Simulation summary

We ran r²SCAN on GaIn$_3$NAs$_3$ (space group Cm) and found that its average Ga nearest-neighbor distance is 2.243 Å and its average In nearest-neighbor distance is 2.316 Å.
We ran r²SCAN on Ga$_2$STe$_2$ (space group Cm) (remark: doubtful: two programs disagree under PBEsol) and found that its average Ga nearest-neighbor distance is 2.229 Å.
We ran GGA-PBEsol on Ga$_2$In$_2$S$_2$TeSe (space group Pm) and found that its average Ga nearest-neighbor distance is 2.323 Å.
We ran r²SCAN on GaInSTe$_2$ (space group Cc) (remark: doubtful: two programs disagree under PBEsol) and found that its average Ga nearest-neighbor distance is 2.216 Å.